First-principles data

With PBEsol, we obtain for La6CoSn2 in P-62m, #189 a bulk modulus of 50 GPa.
With HSE06, we obtain for Y3Ga2SnGe in Cm a formation energy of -0.81 eV/atom.
With PBEsol, we obtain for In2AsPS6 in Imm2, #44 a volume of 23.1 Å³/atom.
With r2SCAN+SOC, we obtain for Bi substituting for Zr (site 1 of 2) in Zr3Ti5N8 in R-3m, #166 (16.7% Bi) a density of states within about 0.4 eV of the Fermi level of 0.365 states/eV per atom.
Calculations on Ta5Ru3 in P4/mmm, #123 with HISS yield a theoretical band gap of 0.00 eV.
Calculations on a Mo2PtC(10-10) slab in P-3m1, #164 (10.0 Å film) with v2-sregTM yield a density of states within about 0.2 eV of the Fermi level of 0.692 states/eV per atom.
Calculations on a freestanding sheet of TaNi2Te2 in Pnma, #62 (2 layers) with HSE12s yield a theoretical band gap of 0.00 eV.
Calculations on a Pd2AuSn4(0001) slab in R-3m, #166 (9.2 Å film) with r2SCAN+rVV10 yield a density of states within about 0.2 eV of the Fermi level of 0.616 states/eV per atom.
Calculations on TiNb4Ge3 in I4/mcm, #140 with PET-OMAD-S (machine-learned potential) yield a volume of 16.1 Å³/atom.
Calculations on Sn substituting for Fe in FeSi in Pm-3m (12.5% Sn) with r2SCAN yield a lattice constant a of 2.848 Å, a mean distance from the doped site to its 8 nearest neighbours of 2.659 Å and a change in volume per atom of 13.93 %.
Calculations on Mg substituting for Cu in Na5CuO2S in P4/mmm (1 in 4) with PBEsol yield a substitution energy of -0.58 eV.
Calculations on ZrTi2Co2Si3 in Cmcm, #63 with r2SCAN yield a volume of 14.1 Å³/atom.